Computed values

When SrO₂ [No. 139] (compare: structure) is calculated with RPBE, the band gap in RPBE is 2.99 eV.